strontium gallium tantalate (Sr₂GaTaO₆) (space group #87), (110) surface plane, outermost layer Sr₂O₂, subsurface O and, on the other side, outermost layer O, subsurface GaTaO₂ by r2SCAN meta-GGA → mean specific surface energy 1.34 J/m², energy of filled surface states above the top of the valence band 0.83 eV, mean tensile surface stress averaged over in-plane directions 2.5 N/m
SrPdPt (space group Imma), (001) surface, ending in 2 Pd over Sr and, on the other side, ending in Sr over 2 Pt by r2SCAN meta-GGA → mean specific surface energy 1.22 J/m², mean tensile surface stress averaged over in-plane directions 1.8 N/m
La₅Gd₃O₁₂ (space group #1), (010) surface plane, outermost layer LaO₂, subsurface La₂O₂ and, on the other side, outermost layer GdO₂, subsurface La₂O by r2SCAN meta-GGA → mean specific surface energy 0.99 J/m², energy of filled surface states above the top of the valence band 0.25 eV, lowest empty surface level below the bottom of the conduction band 0.65 eV, mean tensile surface stress averaged over in-plane directions 0.4 N/m
HfNiAl (space group #189), (112̄1) surface plane, outermost layer NiAl, subsurface Hf and, on the other side, outermost layer 2 Ni, subsurface 2 Hf by r2SCAN meta-GGA → mean specific surface energy 2.09 J/m², mean tensile surface stress averaged over in-plane directions 1.8 N/m
BiMn7O12 (space group Im-3), (100) surface, ending in 2 O over 2 O and 4 Mn and, on the other side, ending in BiMn3O4 over 2 O by r2SCAN meta-GGA → mean specific surface energy 1.23 J/m², mean tensile surface stress averaged over in-plane directions 3.8 N/m
MoSeS (space group P-6m2), (0001) surface, ending in Se over Mo and, on the other side, ending in S over Mo by r2SCAN+rVV10 → mean specific surface energy 0.20 J/m², cleavage energy 24.8 meV Å⁻², mean tensile surface stress averaged over in-plane directions 0.0 N/m
Y₄GaCBi (space group #63), (001) surface plane, outermost layer Y₂GaCBi, subsurface 2 Y and, on the other side, outermost layer 2 Y, subsurface Y₂GaCBi by r2SCAN meta-GGA → mean specific surface energy 1.31 J/m², mean tensile surface stress averaged over in-plane directions 0.9 N/m
PuIr2Si2 (space group P4/nmm), (001) surface, ending in Pu over Ir and, on the other side, ending in Si over 2 Ir by r2SCAN meta-GGA → mean specific surface energy 1.70 J/m², mean tensile surface stress averaged over in-plane directions 1.2 N/m
Cu₂BeSnSe₄ (space group #82), (102) surface plane, outermost layer 2 Se, subsurface Cu₂BeSnSe and, on the other side, outermost layer Se, subsurface Cu₂BeSnSe by r2SCAN meta-GGA → mean specific surface energy 0.49 J/m², mean tensile surface stress averaged over in-plane directions 0.5 N/m
BaLaRh4 (space group F-43m), (110) surface, ending in 2 Rh over BaLaRh2 and, on the other side, ending in BaLaRh2 over 2 Rh by r2SCAN meta-GGA → mean specific surface energy 1.36 J/m², mean tensile surface stress averaged over in-plane directions 1.6 N/m
HoIrIn (space group #189), (112̄1) surface plane, outermost layer IrIn, subsurface Ho and, on the other side, outermost layer 2 Ir, subsurface 2 Ho by r2SCAN meta-GGA → mean specific surface energy 1.22 J/m², mean tensile surface stress averaged over in-plane directions 1.3 N/m
ordered CuGa₀.₅Al₀.₅SeS (space group #5), (111̄) surface plane, outermost layer Cu, subsurface Se and, on the other side, outermost layer S, subsurface Al by r2SCAN meta-GGA → mean specific surface energy 0.52 J/m², mean tensile surface stress averaged over in-plane directions 0.0 N/m
cubic perovskite SrNbO₃, (210) surface plane, outermost layer a half-occupied layer of NbO₂, subsurface SrO by r2SCAN meta-GGA → mean specific surface energy 1.49 J/m², mean tensile surface stress averaged over in-plane directions 0.9 N/m
Sc₄IrZnGa₂ (space group #166), (0001) surface plane, outermost layer Zn, subsurface Sc and, on the other side, outermost layer Sc, subsurface Ga by r2SCAN meta-GGA → mean specific surface energy 1.51 J/m², mean tensile surface stress averaged over in-plane directions 0.3 N/m
CuSn₂As₃ (space group #9), (001) surface plane, outermost layer As, subsurface 2 As and, on the other side, outermost layer Cu, subsurface 2 Sn by r2SCAN+rVV10 → mean specific surface energy 0.79 J/m², mean tensile surface stress averaged over in-plane directions 0.6 N/m
CuAuSn (space group I4/mmm), (110) surface, ending in Cu over AuSn and, on the other side, ending in AuSn over Cu by r2SCAN meta-GGA → mean specific surface energy 0.82 J/m², mean tensile surface stress averaged over in-plane directions 0.4 N/m
ordered CuIn₀.₅Ga₀.₅S₂ (space group #82), (101) surface plane, outermost layer Cu, subsurface S and Cu and, on the other side, outermost layer S, subsurface Ga by r2SCAN meta-GGA → mean specific surface energy 0.53 J/m², mean tensile surface stress averaged over in-plane directions 0.0 N/m
Pd2Ag (space group I4/mmm), (001) surface, ending in Ag over Pd and, on the other side, ending in Pd over Pd by r2SCAN meta-GGA → mean specific surface energy 1.44 J/m², mean tensile surface stress averaged over in-plane directions 1.4 N/m
LaPd₂SbP (space group #129), (001) surface plane, outermost layer 2 Pd, subsurface Sb and, on the other side, outermost layer Sb, subsurface La by r2SCAN meta-GGA → mean specific surface energy 1.20 J/m², mean tensile surface stress averaged over in-plane directions 0.6 N/m
Ti₆InSn (space group #38), (011) surface plane, outermost layer TiSn, subsurface Ti and, on the other side, outermost layer Ti, subsurface In by r2SCAN meta-GGA → mean specific surface energy 1.55 J/m², mean tensile surface stress averaged over in-plane directions 1.5 N/m
LaPd2O4 (space group I41/a), (001) surface, ending in half a plane of O over La and, on the other side, ending in half a plane of O over 2 Pd by r2SCAN meta-GGA → mean specific surface energy 1.85 J/m², mean tensile surface stress averaged over in-plane directions -0.5 N/m
La₃Ni₂B₂N₃ (space group #139), (110) surface plane, outermost layer La₃B₂N₃, subsurface 2 Ni and, on the other side, outermost layer 2 Ni, subsurface La₃B₂N₃ by r2SCAN meta-GGA → mean specific surface energy 1.14 J/m², mean tensile surface stress averaged over in-plane directions 1.5 N/m
Pt₇Cu (space group #225), (111) surface plane, outermost layer Pt₃Cu, subsurface 4 Pt and, on the other side, outermost layer 4 Pt, subsurface Pt₃Cu by r2SCAN meta-GGA → mean specific surface energy 1.72 J/m², mean tensile surface stress averaged over in-plane directions 4.6 N/m
Zr₃SnO₈ (space group #215), (211) surface plane, outermost layer a half-occupied layer of O, subsurface O, ZrSnO (out of ZrSnO₂) and 2 Zr and, on the other side, outermost layer O (out of ZrSnO₂), subsurface O, a half-occupied layer of O and 2 Zr by r2SCAN meta-GGA → mean specific surface energy 1.30 J/m², energy of filled surface states above the top of the valence band 0.76 eV, lowest empty surface level below the bottom of the conduction band 0.81 eV, mean tensile surface stress averaged over in-plane directions 4.8 N/m
Gd₂Au₅Al₁₀Si₂ (space group #139), (001) surface plane, outermost layer a half-occupied layer of Gd, subsurface Si and, on the other side, outermost layer a half-occupied layer of Gd, subsurface Au by r2SCAN meta-GGA → mean specific surface energy 1.39 J/m², mean tensile surface stress averaged over in-plane directions 0.8 N/m
NbW₅ (space group #65), (001) surface plane, outermost layer NbW₂, subsurface 3 W and, on the other side, outermost layer 3 W, subsurface NbW₂ by r2SCAN meta-GGA → mean specific surface energy 3.34 J/m², mean tensile surface stress averaged over in-plane directions 4.5 N/m
ordered BeTe₀.₇₅Se₀.₂₅ (space group #115), (001) surface plane, outermost layer a half-occupied layer of Be, subsurface Se and, on the other side, outermost layer a half-occupied layer of Be, subsurface Te, Be, Te, Be and Te by r2SCAN meta-GGA → mean specific surface energy 0.75 J/m², lowest empty surface level below the bottom of the conduction band 0.46 eV, mean tensile surface stress averaged over in-plane directions -0.9 N/m
BaCe₂FeS₅ (space group #140), (101) surface plane, outermost layer a half-occupied layer of S, subsurface S, Ce and S and, on the other side, outermost layer 1.5 S (out of 2 S), subsurface Ce by r2SCAN meta-GGA → mean specific surface energy 0.69 J/m², mean tensile surface stress averaged over in-plane directions 0.1 N/m
cubic strontium hafnium oxide, (210) surface plane, outermost layer HfO₂, subsurface SrO and, on the other side, outermost layer SrO, subsurface HfO₂ by r2SCAN meta-GGA → mean specific surface energy 1.47 J/m², energy of filled surface states above the top of the valence band 0.35 eV, lowest empty surface level below the bottom of the conduction band 1.14 eV, mean tensile surface stress averaged over in-plane directions 2.0 N/m
ordered Mg₀.₅Zn₁.₅Hf (space group #123), (101) surface plane, outermost layer HfZn, subsurface HfZn and, on the other side, outermost layer MgZn, subsurface HfZn by r2SCAN meta-GGA → mean specific surface energy 1.71 J/m², mean tensile surface stress averaged over in-plane directions 1.6 N/m
La2RhSi3 (space group P6/mmm), (0001) surface, ending in 2 La over RhSi3 and, on the other side, ending in RhSi3 over 2 La by r2SCAN meta-GGA → mean specific surface energy 1.70 J/m², mean tensile surface stress averaged over in-plane directions 1.2 N/m
C24H24Cl6Cu2N4O8 (space group P-1), (010) surface, ending in 2 N (out of N2Cl) over half a plane of H, C2H (out of C3OH), H, C, C, H (out of HCl), C, C (out of CH), 2 H (out of CH2), CH, C (out of CH), CH (out of CH2) and CH and, on the other side, ending in H (out of CH2) over H (out of CH), C (out of CH2), H (out of CH), Cl (out of HCl), CO (out of C3OH), half a plane of H, Cl (out of N2Cl) and C by r2SCAN+rVV10 → mean specific surface energy 0.18 J/m², mean tensile surface stress averaged over in-plane directions 0.0 N/m